[ωB97X-D3(BJ)] transition state of the gas-phase protolysis Rh(Me-amd)(CO)2 + N2H4 → Rh(NH2NH)(CO)2 + HMe-amd, singlet path; HMe-amd: N,N'-dimethylacetamidine, Me-amd: N,N'-dimethylacetamidinate: interatomic distance R(Rh-N) of the cleaving bond = 2.11 Å, Mayer bond order for the Rh-N bond being cleaved = 0.37, interatomic distance R(H-N) of the cleaving bond = 1.30 Å, Mayer bond order for the H-N bond being cleaved = 0.56, forming Rh–N bond length = 2.07 Å, Mayer's bond order for the nascent rhodium-nitrogen bond = 0.57